## In1 Pt2 Y1 (space group P6₃/mmc)
r²SCAN results
crystal density: 12.21 g/cm³
energy relative to competing phases: -30 meV/atom
D(E_F): 0.56 per eV per atom

## Sb1 Se3 Te1 (space group P1̄)
r2SCAN+rVV10 results
crystal density: 5.15 g/cm³
energy relative to competing phases: 69 meV/atom
E_coh per atom: 2.76 eV atom⁻¹

## Ga1 Hg1 Sb1 Te1 (space group Pmn2₁)
r2SCAN+rVV10 results
crystal density: 6.91 g/cm³
energy relative to competing phases: 15 meV/atom
E_coh per atom: 2.46 eV atom⁻¹
D(E_F): 0.00 per eV per atom

## Ag6 S8 Sn1 W1 (space group F4̄3m)
r²SCAN results
crystal density: 4.93 g/cm³
energy relative to competing phases: 41 meV/atom
E_coh per atom: 3.56 eV atom⁻¹